First-principles data

MgP$_{2}$ in Pna2$_{1}$ / HSEsol (remark: without LO-TO splitting) / highest optical phonon frequency at Γ 491 1/cm
ScAu$_{4}$In in F$\bar{4}$3m / DFT (r2SCAN) / modulus of rigidity 34 GPa / tensile modulus 93 GPa
AgReF6 in R-3 / DFT (r2SCAN) / volume per atom 15.4 Å³ per atom
La$_{4}$MgMo$_{2}$O$_{12}$ in P$\bar{1}$ / hybrid DFT (HSE06) / phonon MFP at 50% of cumulative κ$_{L}$ at 300 K from the HSE06 Boltzmann transport equation 30.5 nm / four-phonon scattering rate normalized to the total rate for heat-carrying phonons at 300 K (BTE at the HSE06 level) 7.0 %